Ru(CH3CH(CH2)CH3)Cl(CO)3 adsorbed on RuAl(100) terminated by a layer of Al atoms by rev-vdW-DF2 => nearest-neighbour Ru_ads–Al_surf distance 2.81 Å, nearest-neighbour O_ads–Al_surf distance 2.08 Å, nearest-neighbour Cl_ads–Al_surf distance 2.33 Å, longest Ru-C bond length in the adsorbate 2.21 Å, maximum C-C bond length within the adsorbate 1.54 Å, longest C-O bond length in the adsorbate 1.21 Å